DFT results

ordered Al0.75In0.25P (No. 215), neutral P self-interstitial, 32-atom supercell / r2SCAN (remark: doubtful: the moment doesn't fit the electron count, so bands are partly filled on this k-mesh) / net spin magnetization integrated over the cell: 0.884 Bohr magnetons / highest spin magnetic moment among all atomic sites: 0.096 Bohr magnetons
cubic strontium titanate, neutral Ti-on-Sr antisite defect, 40-atom supercell / PBE / net spin magnetization integrated over the cell: 1.999 Bohr magnetons / highest spin magnetic moment among all atomic sites: 1.556 Bohr magnetons